DFT results

Compound & Case & Method & Remark & In 3d core-level shift (CLS) from the mean In binding energy in the pristine film [eV] \\
\hline
In-Ga-O in the amorphous phase (In:Ga at. ratio 1:2) & In atom (neighbours O at 2.04, 2.07, 2.14, 2.18 and 2.38 Å; nearest metal Ga at 2.91 Å; 3.25 Å from the defect) at an O vacancy (charge +2; the missing O was bonded to 1 In and 2 Ga; nearest metals Ga at 2.1 Å, Ga at 2.4 Å, Ga at 2.8 Å, In at 3.2 Å and Ga at 3.4 Å) & r2SCAN ΔSCF & not checked against measurements; a learned potential made the glass; includes a lasting rearrangement of the glass; without the cell's charged background, about 0.2 eV higher per unit of positive charge & 0.40 \\